Simulation summary

Na3VO3S (No. 161)
functional: r²SCAN
ε_inf: 3.13
phonon contribution to the static permittivity: 3.54
index of refraction: 1.77
optical anisotropy Δn: 0.145
normal-incidence reflectivity from ε_∞: 0.077
electronic polarisability: 12.6 Å³ per formula unit

Sr5ZrTi4O15 (No. 166)
functional: HSE
ε_inf: 4.82
index of refraction: 2.20
optical anisotropy Δn: 0.001
normal-incidence reflectivity from ε_∞: 0.140
electronic polarisability: 41.4 Å³ per formula unit